Computed values

formula & space group & theory & remark & result \\
\hline
MgP$_2$O$_6$ (magnesium metaphosphate) & C2/c & r2SCAN meta-GGA & - & r2SCAN-BTE κ$_l$ ∥ a at room temperature 5.55 W m-1 K-1; lattice thermal cond. κ$_{latt}$ ∥ b (T = 300 K, r2SCAN, Boltzmann eq.) 5.54 W m-1 K-1; lattice thermal conductivity along [001] at room temperature obtained by solving the BTE with r2SCAN force constants 12.38 W m-1 K-1; Λ at κ$_{cum}$/κ$_L$ = 0.5 (r2SCAN phonon BTE, 300 K) 15.7 nm; κ$_L$ (avg., isotopically pure, 300 K, r2SCAN-BTE) 7.65 W m-1 K-1; 4-phonon to total scattering rate ratio for heat-carrying modes (phonon BTE, r2SCAN, 300 K) 17.8 % \\
CaPb$_2$O$_3$ & Pnma & r2SCAN+rVV10 & - & r2SCAN-BTE κ$_l$ ∥ a at room temperature 6.55 W m-1 K-1; lattice thermal cond. κ$_{latt}$ ∥ b (T = 300 K, r2SCAN, Boltzmann eq.) 1.41 W m-1 K-1; lattice thermal conductivity along [001] at room temperature obtained by solving the BTE with r2SCAN force constants 3.71 W m-1 K-1; Λ at κ$_{cum}$/κ$_L$ = 0.5 (r2SCAN phonon BTE, 300 K) 57.4 nm; κ$_L$ (avg., isotopically pure, 300 K, r2SCAN-BTE) 3.91 W m-1 K-1; 4-phonon to total scattering rate ratio for heat-carrying modes (phonon BTE, r2SCAN, 300 K) 9.0 % \\
half-Heusler TiPdSn & - & r2SCAN meta-GGA & - & r2SCAN-BTE κ$_l$ ∥ a at room temperature 14.55 W m-1 K-1; lattice thermal cond. κ$_{latt}$ ∥ b (T = 300 K, r2SCAN, Boltzmann eq.) 14.55 W m-1 K-1; lattice thermal conductivity along [001] at room temperature obtained by solving the BTE with r2SCAN force constants 14.55 W m-1 K-1; Λ at κ$_{cum}$/κ$_L$ = 0.5 (r2SCAN phonon BTE, 300 K) 95.1 nm; κ$_L$ (avg., isotopically pure, 300 K, r2SCAN-BTE) 15.19 W m-1 K-1; 4-phonon to total scattering rate ratio for heat-carrying modes (phonon BTE, r2SCAN, 300 K) 4.7 % \\
BiSbO$_4$ (bismuth antimonate) & P-1 & r2SCAN meta-GGA & - & r2SCAN-BTE κ$_l$ ∥ a at room temperature 2.78 W m-1 K-1; lattice thermal cond. κ$_{latt}$ ∥ b (T = 300 K, r2SCAN, Boltzmann eq.) 3.01 W m-1 K-1; lattice thermal conductivity along [001] at room temperature obtained by solving the BTE with r2SCAN force constants 2.40 W m-1 K-1; Λ at κ$_{cum}$/κ$_L$ = 0.5 (r2SCAN phonon BTE, 300 K) 34.0 nm; κ$_L$ (avg., isotopically pure, 300 K, r2SCAN-BTE) 2.70 W m-1 K-1; 4-phonon to total scattering rate ratio for heat-carrying modes (phonon BTE, r2SCAN, 300 K) 8.9 % \\
Cu$_2$HgSiTe$_2$Se$_2$ & C2 & r2SCAN+rVV10 & - & r2SCAN-BTE κ$_l$ ∥ a at room temperature 1.44 W m-1 K-1; lattice thermal cond. κ$_{latt}$ ∥ b (T = 300 K, r2SCAN, Boltzmann eq.) 1.67 W m-1 K-1; lattice thermal conductivity along [001] at room temperature obtained by solving the BTE with r2SCAN force constants 1.69 W m-1 K-1; Λ at κ$_{cum}$/κ$_L$ = 0.5 (r2SCAN phonon BTE, 300 K) 62.1 nm; κ$_L$ (avg., isotopically pure, 300 K, r2SCAN-BTE) 1.53 W m-1 K-1; 4-phonon to total scattering rate ratio for heat-carrying modes (phonon BTE, r2SCAN, 300 K) 22.9 % \\
NaSi2N3 & Cmc21 & r2SCAN meta-GGA & - & r2SCAN-BTE κ$_l$ ∥ a at room temperature 34.16 W m-1 K-1; lattice thermal cond. κ$_{latt}$ ∥ b (T = 300 K, r2SCAN, Boltzmann eq.) 39.92 W m-1 K-1; lattice thermal conductivity along [001] at room temperature obtained by solving the BTE with r2SCAN force constants 42.20 W m-1 K-1; Λ at κ$_{cum}$/κ$_L$ = 0.5 (r2SCAN phonon BTE, 300 K) 189.7 nm; κ$_L$ (avg., isotopically pure, 300 K, r2SCAN-BTE) 38.97 W m-1 K-1; 4-phonon to total scattering rate ratio for heat-carrying modes (phonon BTE, r2SCAN, 300 K) 5.3 % \\
double perovskite Sr2AlTaO6 & Fm-3m & r2SCAN meta-GGA & - & r2SCAN-BTE κ$_l$ ∥ a at room temperature 9.20 W m-1 K-1; lattice thermal cond. κ$_{latt}$ ∥ b (T = 300 K, r2SCAN, Boltzmann eq.) 9.20 W m-1 K-1; lattice thermal conductivity along [001] at room temperature obtained by solving the BTE with r2SCAN force constants 9.20 W m-1 K-1; Λ at κ$_{cum}$/κ$_L$ = 0.5 (r2SCAN phonon BTE, 300 K) 7.0 nm; κ$_L$ (avg., isotopically pure, 300 K, r2SCAN-BTE) 9.22 W m-1 K-1; 4-phonon to total scattering rate ratio for heat-carrying modes (phonon BTE, r2SCAN, 300 K) 15.6 % \\
Sc4Te5Se & C2/m & r2SCAN meta-GGA & without scattering by electrons & r2SCAN-BTE κ$_l$ ∥ a at room temperature 2.01 W m-1 K-1; lattice thermal cond. κ$_{latt}$ ∥ b (T = 300 K, r2SCAN, Boltzmann eq.) 3.40 W m-1 K-1; lattice thermal conductivity along [001] at room temperature obtained by solving the BTE with r2SCAN force constants 1.42 W m-1 K-1; κ$_L$ (avg., isotopically pure, 300 K, r2SCAN-BTE) 2.30 W m-1 K-1; lattice thermal conductivity along the most conductive direction at room temperature (BTE, r2SCAN) 3.40 W m-1 K-1 \\